Computed values

formula & space group & system & method & result \\
\hline
rhombohedral Ta$_{4}$HfGa$_{4}$Sr$_{7}$O$_{24}$ & R3 & - & r2SCAN & E$_{form}$ -3.03 eV/atom \\
Be2AsP3 & Imm2 & - & r2SCAN & shear modulus 72 GPa; tensile modulus 172 GPa \\
tetragonal NaRbO & P4/nmm & - & r2SCAN & shear modulus 18 GPa; tensile modulus 47 GPa \\
tetragonal ZnCo$_{2}$Ti$_{8}$C$_{8}$ & I4/mmm & - & r2SCAN & D$_{calc}$ 5.52 g/cm3; decomposition energy ΔE$_{d}$ (compound minus competing phases) 46 meV/atom; cohesive energy of the solid 6.54 eV/atom; total density of states (TDOS) at E$_{F}$ 0.26 per eV per atom \\
triclinic MoZr$_{2}$O$_{7}$ & P-1 & - & r²SCAN+rVV10 & E$_{form}$ -3.05 eV/atom \\
triclinic GaFe$_{2}$La$_{2}$Ge$_{2}$Si & P1 & - & r2SCAN & largest atom-resolved magnetic moment 2.61 μ_B; J$_{s}$ 0.00 T; magnitude of the spin polarization at the Fermi level 0.00 %; energy gain of the FM state over the most stable alternative spin configuration -6.5 meV per magnetic atom \\
hexagonal GaMn$_{3}$CaGe & P-6m2 & - & r2SCAN & shear modulus 52 GPa; tensile modulus 123 GPa \\
Cu2Mn4WTe8 & P-42m & - & r²SCAN+rVV10 & shear modulus 15 GPa; tensile modulus 36 GPa \\
AlVO4 & Cmcm & - & r2SCAN & shear modulus 76 GPa; tensile modulus 188 GPa \\
cubic Mn$_{2}$Ti$_{4}$O & Fd-3m & no spin & r2SCAN & E$_{form}$ -0.86 eV/atom \\
Ca2OCl2 & R-3m & - & HSE06 & computed electronic band gap 5.77 eV \\
hexagonal BeMn$_{3}$Nb$_{3}$SiP & P-6 & - & r2SCAN & D$_{calc}$ 6.83 g/cm3; cohesive energy of the solid 5.09 eV/atom; total density of states (TDOS) at E$_{F}$ 0.585 per eV per atom \\
orthorhombic NiMo$_{5}$P$_{2}$ & Fmmm & - & r²SCAN+rVV10 & E$_{form}$ -0.27 eV/atom \\
KSrBe2(BO3)2F & P63/m & - & r2SCAN & shear modulus 46 GPa; tensile modulus 121 GPa \\
K2Na3B3 & P4/mmm & no spin & r2SCAN & E$_{form}$ 0.00 eV/atom \\
anti-Ruddlesden–Popper Ba$_{4}$As$_{2}$O & I4/mmm & - & HSE06 & computed electronic band gap 1.23 eV \\